First-principles data

Compound; System; Theory; Remark; Result
a-InGaO (In:Ga = 3:1); "In atom (bonded to 5 O and 1 H; to 6 O without the defect; 1.95 Å from the defect) at an O vacancy holding two H (charge 0; as two H on metals; the missing O was bonded to 2 In and 2 Ga; nearest metals Ga at 2.1 Å, In at 2.1 Å, Ga at 2.2 Å, In at 2.5 Å and Ga at 3.3 Å)"; LAK on r²SCAN geometries; "such values missed their lab check, which had only other elements; a learned potential made the glass"; quadrupole coupling C_Q of ¹¹⁵In -204 MHz
amorphous InGaZnO_x (In/Ga/Zn molar ratio 4/2/3); "In atom (bonded to 6 O; 3.78 Å from the defect) at interstitial H (charge -1; as H on metal; nearest metals Zn at 1.7 Å, In at 2.0 Å, Ga at 2.5 Å, Zn at 3.0 Å and In at 3.1 Å)"; r2SCAN meta-GGA; "such values missed their lab check, which had only other elements; a learned potential made the glass; usually not the lowest form at this charge; includes a lasting rearrangement of the glass"; "quadrupole coupling C_Q of ¹¹⁵In 167 MHz; field-gradient asymmetry η 0.56"
a-InGaZnO4 at a low density of 5.24 g/cm³; In atom (bonded to 6 O at 2.06 to 2.32 Å), defect-free, quenched sample 3; r2SCAN meta-GGA; "such values missed their lab check, which had only other elements; a learned potential made the glass"; "quadrupole coupling C_Q of ¹¹⁵In -113 MHz; field-gradient asymmetry η 0.48"
a-InGaO (In:Ga = 2:1); "In atom (with a share of the trapped electrons; neighbours O at 2.16, 2.16, 2.22 and 2.24 Å; nearest metal Ga at 2.92 Å; 2.13 Å from the defect) at an O vacancy (charge 0; the missing O was bonded to 1 In and 2 Ga; nearest metals Ga at 2.0 Å, In at 2.1 Å, Ga at 2.3 Å, In at 2.4 Å and In at 3.2 Å)"; HSE06 on r²SCAN geometries; "such values missed their lab check, which had only other elements; a learned potential made the glass"; "quadrupole coupling C_Q of ¹¹⁵In -70 MHz; field-gradient asymmetry η 0.80"
amorphous InGaZnO_x (In/Ga/Zn molar ratio 2/1/1); In atom (bonded to 5 O at 2.02 to 2.52 Å), defect-free, quenched sample 2; HSE06 on r²SCAN geometries; "such values missed their lab check, which had only other elements; a learned potential made the glass"; quadrupole coupling C_Q of ¹¹⁵In -242 MHz
amorphous InGaZnO_x (In/Ga/Zn molar ratio 1/1/4); "In atom (bonded to 5 O; 3.36 Å from the defect) at an O vacancy holding one H (charge -1; as H on metal; the missing O was bonded to 1 In and 3 Zn; nearest metals Ga at 1.5 Å, In at 1.8 Å, Zn at 2.5 Å, Zn at 2.6 Å and Zn at 3.3 Å)"; LAK on r²SCAN geometries; "such values missed their lab check, which had only other elements; a learned potential made the glass; metals trap two of the electrons, and in HSE06 such forms are almost never as stable as charge +1"; quadrupole coupling C_Q of ¹¹⁵In -159 MHz
amorphous InGaZnO_x (In/Ga/Zn molar ratio 1/1/2); In atom (bonded to 5 O at 2.06 to 2.29 Å), defect-free, quenched sample 2; r2SCAN meta-GGA; "such values missed their lab check, which had only other elements; a learned potential made the glass"; "quadrupole coupling C_Q of ¹¹⁵In -190 MHz; field-gradient asymmetry η 0.38"
amorphous In-Ga-Zn oxide (In:Ga:Zn = 1:2:1); In atom (bonded to 6 O at 2.11 to 2.41 Å), defect-free, quenched sample 4; HSE06 on r²SCAN geometries; "such values missed their lab check, which had only other elements; a learned potential made the glass"; quadrupole coupling C_Q of ¹¹⁵In 141 MHz
amorphous InGaZnO_x (In/Ga/Zn molar ratio 5/1/6); "In atom (bonded to 5 O; 3.71 Å from the defect) at interstitial H (charge -1; as a hydroxyl; nearest metals Zn at 2.5 Å, In at 2.6 Å, In at 2.6 Å, Ga at 2.7 Å and Zn at 2.9 Å)"; LAK on r²SCAN geometries; "such values missed their lab check, which had only other elements; a learned potential made the glass; it may ionize in a larger cell; metals trap two of the electrons, and in HSE06 such forms are almost never as stable as charge +1; the sign means little, as η is near 1"; quadrupole coupling C_Q of ¹¹⁵In -155 MHz
amorphous In-Ga-Zn oxide (In:Ga:Zn = 3:1:2); "In atom (with a share of the trapped electrons; neighbours O at 2.15, 2.16, 2.22 and 2.31 Å; nearest metal In at 2.82 Å; 2.38 Å from the defect) at interstitial H (charge -1; as a hydroxyl; nearest metals Zn at 2.3 Å, In at 2.4 Å, In at 2.7 Å, In at 2.8 Å and In at 3.0 Å)"; LAK on r²SCAN geometries; "such values missed their lab check, which had only other elements; a learned potential made the glass; metals trap two of the electrons, and in HSE06 such forms are almost never as stable as charge +1; includes a lasting rearrangement of the glass"; "quadrupole coupling C_Q of ¹¹⁵In 225 MHz; field-gradient asymmetry η 0.49"
a-InZnO (In:Zn = 1:1); "In atom (bonded to 6 O; 2.43 Å from the defect) at interstitial H (charge -1; as a hydroxyl; nearest metals Zn at 2.0 Å, In at 2.4 Å, In at 2.7 Å, In at 2.7 Å and In at 3.0 Å)"; r2SCAN meta-GGA; "such values missed their lab check, which had only other elements; a learned potential made the glass; metals trap two of the electrons, and in HSE06 such forms are almost never as stable as charge +1"; "quadrupole coupling C_Q of ¹¹⁵In -71 MHz; field-gradient asymmetry η 0.88"
a-InGaO (In:Ga = 1:2); "In atom (with a share of the trapped electrons; neighbours O at 2.13, 2.15 and 2.36 Å; nearest metal Ga at 2.79 Å; 1.96 Å from the defect) at an O vacancy holding one H (charge -1; as H on metal; the missing O was bonded to 2 In and 1 Ga; nearest metals Ga at 1.5 Å, In at 2.0 Å, In at 2.4 Å, Ga at 3.0 Å and Ga at 3.4 Å)"; HSE06 on r²SCAN geometries; "such values missed their lab check, which had only other elements; a learned potential made the glass; metals trap two of the electrons, and in HSE06 such forms are almost never as stable as charge +1; the sign means little, as η is near 1"; "quadrupole coupling C_Q of ¹¹⁵In -417 MHz; field-gradient asymmetry η 0.98"